Simulation summary

When Y2RuSn (space group P4/mmm) is calculated with r²SCAN, the plasma energy is 4.08 eV, the Fermi velocity vF (rms) is 6.23 ×10⁵ m/s, the interconnect figure of merit ρλ is 20.5 ×10⁻¹⁶ Ω m², the plasma frequency along the direction where it is lowest is 3.88 eV, the largest intraband plasma frequency is 4.17 eV and the ρ × λ (best axis) is 20.1 ×10⁻¹⁶ Ω m².